1. amorphous Ti/Ta-doped Al2O3 (13 cation % Ti and 5 cation % Ta): DFT (r2SCAN) (remark: a learned potential made the glass) static dielectric constant ε0 11.2
2. amorphous germanium-arsenic-selenium (32 at.% Ge, 17 at.% As and 51 at.% Se): DFT (r2SCAN) (remark: a learned potential made the glass) static dielectric constant ε0 13.5
3. amorphous (Al0.92Y0.08)2O3: DFT (r2SCAN) (remark: a learned potential made the glass) static dielectric constant ε0 9.42
4. amorphous Si26B12.8O41N20.2: DFT (r2SCAN) (remark: a learned potential made the glass) static dielectric constant ε0 4.72
5. amorphous Ta-Hf-Si-Al-O (cation ratio Ta:Hf:Si:Al = 54:31:9:6): DFT (r2SCAN) (remark: a learned potential made the glass) static dielectric constant ε0 15.2
6. amorphous Hf-Al-Sr-O (cation ratio Hf:Al:Sr = 70:24:6): DFT (r2SCAN) (remark: a learned potential made the glass) static dielectric constant ε0 16.3
7. amorphous Ti/Hf-doped Ta2O5 (17 cation % Ti and 5 cation % Hf): DFT (r2SCAN) (remark: a learned potential made the glass) static dielectric constant ε0 19.4
8. amorphous germanium-arsenic-selenium (7 at.% Ge, 25 at.% As and 68 at.% Se): DFT (r2SCAN) (remark: a learned potential made the glass) static dielectric constant ε0 9.22
9. amorphous Si–C–N (46 at.% Si, 15 at.% C and 39 at.% N, density 2.568 g/cm³): DFT (r2SCAN) (remark: a learned potential made the glass) static dielectric constant ε0 9.07
10. amorphous Si77Y23 oxynitride with 17% N: DFT (r2SCAN) (remark: a learned potential made the glass) static dielectric constant ε0 7.94
11. amorphous Al63Si37 oxide: DFT (r2SCAN) (remark: a learned potential made the glass) static dielectric constant ε0 6.73
12. amorphous In50Zn35Sn10Zr5 oxide: DFT (r2SCAN) (remark: a learned potential made the glass) static dielectric constant ε0 15.5
13. amorphous germanium-antimony-tellurium-selenium (17 at.% Ge, 27 at.% Sb, 50 at.% Te and 6 at.% Se): DFT (r2SCAN) (remark: a learned potential made the glass) static dielectric constant ε0 31.3
14. amorphous Ta-Ti-O (cation ratio Ta:Ti = 62:38): DFT (r2SCAN) (remark: a learned potential made the glass) static dielectric constant ε0 22.2
15. amorphous Al-Si-Hf-O (cation ratio Al:Si:Hf = 59:24:17): DFT (r2SCAN) (remark: a learned potential made the glass) static dielectric constant ε0 8.53
16. amorphous Si68C17N15 at 2.646 g/cm³: DFT (r2SCAN) (remark: a learned potential made the glass) static dielectric constant ε0 14.5